DFT (r2SCAN) run on As substituting for Si at the TiSi(010)/Si(110) interface, 1.59 × 10¹⁴ atoms per square centimeter (remark: the contact is strongly strained; an idealized interface; this method failed its lab check) finished: segregation energy (from the interior of Si) = -1.03 eV, segregation energy (from the interior of TiSi) = -0.75 eV, partition energy (inside TiSi less inside Si) = -0.28 eV
hybrid DFT (HSE06) run on Si substituting for Al or Ga at the AlN/GaN(0001) interface, 2.85 × 10¹⁴ atoms per square centimeter finished: segregation energy (from the interior of GaN) = 0.23 eV, segregation energy (from the interior of AlN) = -0.43 eV, partition energy (inside AlN less inside GaN) = 0.66 eV
DFT (r2SCAN) run on Te in place of As at the interface of Ag(110) on GaAs(110), 0.73×10¹⁴ per cm² (remark: the reference site may not be converged; an idealized interface; this method failed its lab check on Si and Ge) finished: segregation energy (from the interior of GaAs) = -0.85 eV
hybrid DFT (HSE06) run on S impurity on the Si site at the interface between C54-phase TiSi2(311) and Si(111), 1.3 × 10¹⁴ atoms per square centimeter (remark: the contact is strongly strained; a lone dopant may differ; an idealized interface; the same calculation in r2SCAN failed its lab check) finished: segregation energy (from the interior of C54-TiSi2) = -0.72 eV
DFT (r2SCAN) run on substitutional Zn on the Ge site at the GaAs/Ge(110) interface, 1.46 × 10¹⁴ atoms per square centimeter finished: segregation energy (from the interior of Ge) = -0.16 eV
DFT (r2SCAN) run on interstitial chlorine segregated at the TiN(001)/Si(001) interface, 0.67 × 10¹⁴ atoms per square centimeter (remark: the contact is strongly strained; an idealized interface; this method failed its lab check) finished: segregation energy (from the interior of Si) = -3.20 eV, segregation energy (from the interior of TiN) = -10.28 eV
hybrid DFT (HSE06) run on Ga_Si at the NiSi2(110)/Si(110) interface, 1.59 × 10¹⁴ atoms per square centimeter (remark: the reference site may not be converged; an idealized interface; the same calculation in r2SCAN failed its lab check) finished: segregation energy (from the interior of Si) = -1.31 eV, segregation energy (from the interior of NiSi2) = 0.08 eV, partition energy (inside NiSi2 less inside Si) = -1.38 eV
hybrid DFT (HSE06) run on B in place of Si at the interface of PtSi(110) on Si(111), 1.3×10¹⁴ per cm² (remark: an idealized interface; the same calculation in r2SCAN failed its lab check) finished: segregation energy (from the interior of Si) = -0.99 eV, segregation energy (from the interior of PtSi) = -1.19 eV, partition energy (inside PtSi less inside Si) = 0.20 eV, shift of the electron barrier (doped less clean) = 0.43 eV
hybrid DFT (HSE06) run on B_Si substitutional defect at the interface of beta-Si3N4 on Si(111), 1.95 × 10¹⁴ atoms per square centimeter (remark: another sort of site lies lower; a nearly equal site gives another shift; an idealized interface; this method failed its lab check) finished: segregation energy (from the interior of Si) = -0.14 eV, segregation energy (from the interior of β-Si3N4) = -1.97 eV, partition energy (inside β-Si3N4 less inside Si) = 1.83 eV
DFT (r2SCAN) run on Sn in place of Ge or Si at the interface of PtSi(110) on Si0.5Ge0.5(111), 0.63×10¹⁴ per cm² (remark: an idealized interface; this method failed its lab check) finished: segregation energy (from the interior of Si0.5Ge0.5) = -0.45 eV, segregation energy (from the interior of PtSi) = -0.83 eV
DFT (r2SCAN) run on Al substituting for Si at the TiSi(010)/Si(110) interface, 1.59 × 10¹⁴ atoms per square centimeter (remark: the contact is strongly strained; the reference site may not be converged; an idealized interface; this method failed its lab check) finished: segregation energy (from the interior of Si) = -1.38 eV, segregation energy (from the interior of TiSi) = -1.34 eV, partition energy (inside TiSi less inside Si) = -0.03 eV
DFT (r2SCAN) run on P in place of As at the interface of Al0.5Ga0.5As on GaAs(001), 1.56×10¹⁴ per cm² finished: segregation energy (from the interior of GaAs) = -0.06 eV, segregation energy (from the interior of Al0.5Ga0.5As) = 0.00 eV, partition energy (inside Al0.5Ga0.5As less inside GaAs) = -0.06 eV, shift of the band offsets (Al0.5Ga0.5As less GaAs) = 0.00 eV